At the r2SCAN+rVV10 level, cubic Rb₂TiF₆ (Fm3̄m) shows a net moment of 0.00 μB/atom. At the rev-vdW-DF2 level, GaTeI (Pna21) shows a density of 4.96 g/cm³. In the lab, GaTeI (phase not stated) shows a density of 4.75 g/cm³.